rev-vdW-DF2 predicts that 3R-TaSe2 has a density of electronic states g(E) within roughly 0.4 eV on either side of the Fermi level of 0.664 states/eV per atom.
PET-OMat-S (machine-learned potential) predicts that LaCoInGaBi in Pmm2 (2 + 2 superlattice) has a mean atomic volume of 24.8 A^3/atom.
r2SCAN predicts that tetragonal AmOBr in P4/nmm has a net magnetic moment μ of 2.00 μB per atom.
PBEsol predicts that orthorhombic Fe2CoNi in Pmmm (remark: doubtful) has a lattice parameter b of 3.462 Å.
PBEsol predicts that orthorhombic ZrRu2SiGe in Pmmn (2/2 superlattice) has a heat of formation of -0.64 eV atom⁻¹.
r2SCAN gives tetragonal TaAgCu2 in I4/mmm a density of electronic states g(E) within roughly 0.4 eV on either side of the Fermi level of 0.377 states/eV per atom.
r2SCAN predicts that trigonal InSn in P-3m1 (4/4 superlattice) has a mean atomic volume of 26.7 A^3/atom.
N12 predicts that monoclinic AgLaPdPtAl2 in P2/m (1/1 superlattice) has a density of electronic states g(E) within roughly 0.4 eV on either side of the Fermi level of 0.548 states/eV per atom.